First-principles data

Compound	Space group	Case	Functional	Remark	Result
Zr2IClBr4	Amm2	-	rev-vdW-DF2	-	formation energy per atom -1.6 eV/atom
(001)-oriented LiBiF4 surface	I4_1/a	t_film = 11.2 Å	HSE	-	ionization potential (IP) 8.8 eV
(100)-oriented ZrTaCoSi2 surface	I-4m2	t_film = 7.5 Å	HSE12s	-	calculated band gap 0.0 eV
NiPtSe4	P1	-	SOGGA	doubtful: it includes the strain energy of another functional's geometry	formation energy per atom -0.3 eV/atom
LaAu4AgGa2	R-3m	-	r²SCAN+D4	-	formation energy per atom -0.4 eV/atom
CoIrIn4	I422	-	GGA-PBEsol	-	crystallographic density D_x 10.42 g/cm³; mean distance to the closest neighbouring atom 2.731 angstrom; mean Ir–neighbor distance (10 nearest neighbors) 2.741 angstrom; mean Co–neighbor distance (10 nearest neighbors) 2.741 angstrom
(100)-oriented TaMo10 surface	C2/m	t_film = 16.8 Å	r²SCAN	-	mean distance to the closest neighbouring atom 2.643 angstrom; vertical distance between the film's topmost and bottommost nuclei 15.98 angstrom
AlGa2Se3	P-1	-	rVV10	doubtful: it relaxed to a cell whose proportions differ from the given one's by over 8%	formation energy per atom -0.6 eV/atom
Hf2As	P31m	Sb(As) (site 1 of 2), sublattice concentration 1/9	optB88-vdW	-	density of electronic states g(E) within roughly 0.4 eV on either side of the Fermi level 0.705 states/eV per atom
La5Ge2Sb	Fmmm	Vac(Sb)⁰, 32 atoms per supercell, pure elements as reference	GGA-PBEsol	-	E_form 3.8 eV
(010)-oriented IrCo5 surface	Cm	t_film = 6.4 Å	GGA-PBEsol	-	density of electronic states g(E) within roughly 0.2 eV on either side of the Fermi level 1.092 states/eV per atom; spin polarisation in the vicinity of the Fermi level -56.80 %; largest on-site spin moment 1.972 Bohr magnetons
delafossite CuInO2	R-3m	-	B3PW91	-	calculated widest band gap in the vicinity of the Fermi level 2.036 eV; calculated energy of the lowest unoccupied state relative to the highest occupied state 2.036 eV
Cs2RuCl4Br2	I4/mmm	-	GGA-PBEsol	-	elastic stiffness coefficient c13 8.45 GPa; elastic stiffness coefficient c33 15.73 GPa; elastic stiffness coefficient c44 7.25 GPa; ω_max(Γ) of the simulation cell 318.8 1/cm; largest on-site spin moment 1.303 Bohr magnetons; VRH Poisson's ratio 0.276
Ga3BNP3	Cm	-	vdW-DF2	-	formation energy per atom -0.2 eV/atom
(110)-oriented LaCN2F surface	P2_1/m	t_film = 9.4 Å	HSE	-	electron affinity (EA) 1.7 eV
InAlAsSb	R3m	-	HSE	-	unit-cell edge length a 4.330 angstrom; unit-cell edge length c 42.63 angstrom; crystallographic density D_x 4.871 g/cm³; mean distance to the closest neighbouring atom 2.632 angstrom; closest atom–atom distance 2.594 angstrom